First-principles data

When a (11-20)-oriented surface of Au3Sb2 (gold antimonide) (space group R-3m) (7.9 Å thick) is calculated with DFT-LDA (remark: doubtful: it includes the strain energy of another functional's geometry), the specific surface energy is 0.93 J/m2.

We ran SevenNet-l3i5 (machine-learned potential) on a (001)-oriented surface of V-Fe-Pt compound VFe2Pt2 (space group C2/m) (8.5 Å thick) and found that its specific surface energy is 2.23 J/m2.

We ran HSE06 hybrid DFT on Os_{Fe} in Hf-Cr-Fe-Al compound HfCrFeAl (space group F-43m) (1 out of 8) (remark: doubtful: it includes the strain energy of another functional's geometry) and found that its ΔE_sub is -1.81 eV.

When a neutral O interstitial in HfS2 (space group Fd-3m) (24-atom cell, S-rich) is calculated with r2SCAN meta-GGA, the formation energy E_f is -0.85 eV.

We ran r2SCAN meta-GGA on a (110)-oriented surface of plattnerite (lead dioxide) (10.6 Å thick) and found that its E_vac − E_CBM is 7.24 eV.

When neutral Sn_{i} in Y-Pt-Sn compound Y3Pt12Sn (space group P4/mmm) (calculated in a cell of 32 atoms) is calculated with DFT (PBEsol), the N(E) within ~0.4 eV of EF is 0.404 states/eV per atom.

We ran r²SCAN+SOC on the Sc-Zr-Rh compound Sc4ZrRh5 (space group P4/mmm) and found that its N(E) within ~0.2 eV of EF is 0.485 states/eV per atom.

When Na2NiGaF7 (sodium nickel gallium fluoride) (space group Imma) is calculated with HSE06 hybrid DFT (remark: not the ground state), the calculated largest gap near EF is 5.762 eV, the calculated HOMO-LUMO gap is 5.762 eV and the highest spin moment of any atom is 1.798 μB.

When Hf2ZrRu3Co3Al3 (space group Imm2) is calculated with PET-OMat-S (machine-learned potential), the E_form is -0.66 eV atom⁻¹.

We ran r2SCAN meta-GGA on half-Heusler MgPdSb (110) (11.1 Å thick) and found that its average nearest-neighbor distance is 2.655 Å, its film thickness measured between the outermost atomic centers is 9.037 Å and its minimum interatomic distance is 2.583 Å.

When the Y-Pt-Ga compound Y3Pt2Ga4 (space group C2/m) is calculated with PET-OMat-S (machine-learned potential), the polycrystalline shear modulus in the Voigt-Reuss-Hill approximation is 44.12 GPa, the VRH-averaged elastic modulus E is 113.5 GPa, the νH is 0.287, the isotropic aggregate VP is 4.165 km s⁻¹, the vt (polycrystal) is 2.278 km s⁻¹ and the elastic Debye temperature θD is 277.2 K.

When neutral Vac_{Pt} in V-Ru-Co-Pt compound VRuCoPt (space group Pmmm) (calculated in a cell of 32 atoms) is calculated with HSE06 hybrid DFT, the N(E) within ~0.4 eV of EF is 0.436 states/eV per atom.

We ran r2SCAN meta-GGA on Ti3Rh2NiGaAl2 (space group Amm2) and found that its cell parameter a is 3.026 Å, its b-axis length is 12.20 Å and its length of lattice vector c is 7.101 Å.

When Si substituting for Bi (next to 3 Bi) in Bi3Te2S (space group P-3m1) (1 in 18) is calculated with HSE06+D3(BJ), the calculated HOMO-LUMO gap is 0.000 eV.

We ran r²SCAN+rVV10 on a 2D sheet of Ti2ZrMoSe8 (titanium zirconium molybdenum selenide) (space group C2/m) (2-layer) and found that its cleavage energy Ecl is 0.37 J/m2.

When Pb_{In} in wurtzite indium arsenide (space group P63mc) (1 out of 24) is calculated with r2SCAN meta-GGA (remark: doubtful: the k-mesh, or the interpolation on it, may be too coarse), the average distance from the dopant site to its 4 nearest neighbors is 2.778 Å.